Simulation summary

[rVV10] Cl1 H6 I1 O2 in R3m: Hill shear modulus = 6.63 GPa, E_Hill = 16.99 GPa, C11 = 32.17 GPa, C12 = 14.29 GPa, C13 = 9.58 GPa, C33 = 10.36 GPa
[DFT-HSE06] Cu1 Hf1 Sn1 in F-43m: K0 = 117 GPa
[DFT-PBEsol] Co2 Cr1 in Immm: Poisson's ratio (Hill) = 0.276, polycrystalline longitudinal sound velocity = 7.142 km s⁻¹, transverse sound velocity vt of the polycrystalline aggregate = 3.975 km s⁻¹, Debye characteristic temperature from elastic data = 605.4 K
[DFT-r2SCAN] HgHfCl6 in R-3, +3% uniaxial strain along [0001] (remark: without LO-TO splitting): highest optical phonon frequency at Γ = 337 cm-1
[DFT-r2SCAN] InGa2AlP4 in P-42m, +1% biaxial strain in the (001) plane: strain perpendicular to the (001) plane = -0.923 %
[r2SCAN+D3(BJ)] Pt3 S2 Se3 Te1 in Cm, uniaxial strain ∥ [010]: -3%: E(ε) − E(0) = 7.349 meV atom⁻¹, stress along the uniaxial loading direction (positive for tension) = -3.664 GPa
[DFT-HSE06] C2 Ga1 Ge1 Zr4 in P-6m2: lowest Γ-point phonon frequency excluding acoustic modes (imaginary reported as negative) = 73.53 cm-1
[DFT-HSE06] Co3 Ru3 Ta2 in Fmmm: mean density of states in a window of roughly ±0.4 eV centred on EF = 0.630 states/eV per atom, Hill shear modulus = 145.8 GPa, E_Hill = 374.4 GPa, max. Γ phonon freq. (computed cell) = 285.9 cm-1, ΔH_mix relative to TaCo3 (Pm-3m) and TaRu3 (Pm-3m) = 36.66 meV atom⁻¹, Poisson's ratio (Hill) = 0.284
[DFT-r2SCAN] RbCaH2F in P4/mmm, +0.8% uniaxial strain along [100]: c-axis length = 4.459 angstrom, density ρ = 2.686 g/cm3, ⟨dNN⟩ = 2.426 angstrom, shortest bond length from Ca to its first coordination sphere = 2.229 angstrom, longest center-to-vertex distance in the Ca coordination polyhedron = 2.264 angstrom, mean transverse strain ε_trans = -0.096 %
[DFT-HSE06] B1 Ga3 N2 P2 in P-4m2: theoretical Eg (direct) = 1.089 eV
[DFT-HSE06] Cr2 La2 O3 S2 in I4/mmm (remark: not the ground state; doubtful): theoretical band gap = 1.15 eV
[DFT-r2SCAN] VNb2 in I4/mmm: mean density of states in a window of roughly ±0.2 eV centred on EF = 1.549 states/eV per atom, average Fermi velocity = 3.991 10⁵ m/s
[PET-OMat-S (machine-learned potential)] In3Sn in I4/mmm: Hill shear modulus = 4.78 GPa, E_Hill = 13.75 GPa, C11 = 39.93 GPa, C12 = 37.73 GPa, C13 = 36.19 GPa, C33 = 42.24 GPa
[MS1] Fe6 Ge1 Ni3 Si2 in Imm2 (remark: doubtful: it includes the strain energy of another functional's geometry): formation enthalpy = -0.31 eV atom⁻¹
[PET-OMat-S (machine-learned potential)] Al2 Mg1 Ni1 Zn2 Zr3 in Amm2: formation enthalpy = -0.41 eV atom⁻¹
[DFT-PBEsol] CaZnAg4 in F-43m: K0 = 79 GPa
[RPA@r2SCAN] YSc2AlN4 in Pmmm: formation enthalpy = -1.75 eV atom⁻¹
[optB88-vdW] CGe4Si in P3m1: mean density of states in a window of roughly ±0.2 eV centred on EF = 0.077 states/eV per atom
[MACE-MPA-0 (machine-learned potential)] Cu1 O2 Tl1 in R-3m: average volume per atom = 16.0 A^3/atom
[GW (G₀W₀@HSE06)] Na3As-type Na3Sb, at 4 GPa: theoretical Eg (direct) = 1.918 eV; vs measured: Na3Sb (hexagonal, P63/mmc): band gap = 1.1 eV (n-type photocathode)
[PET-OMat-S (machine-learned potential)] Al1 Si1 Sr1 Zn2 in I4mm: Hill shear modulus = 40.42 GPa, E_Hill = 97.06 GPa, C11 = 102.1 GPa, C12 = 18.95 GPa, C13 = 33.95 GPa, C33 = 111.3 GPa
[PET-OMat-S (machine-learned potential)] B4 Co4 Nb1 Ta1 in Cmmm: formation enthalpy = -0.54 eV atom⁻¹
[vdW-DF-cx] ordered MgSe0.8Te0.2 in R3m: theoretical band gap = 1.53 eV
[DFT (LDA)] In2 N1 Ni6 in Fm-3m: lowest Γ-point phonon frequency excluding acoustic modes (imaginary reported as negative) = 99.24 cm-1